Computed values

copper chromium tantalum oxide (CuCrTaO6) (P42nm) was studied in r²SCAN, where its T_C equals 395 K, its magnetic ordering temperature in the mean-field approximation equals 582 K, its Curie-Weiss temperature θ_CW equals -588 K and its magnon bandwidth W equals 211 meV.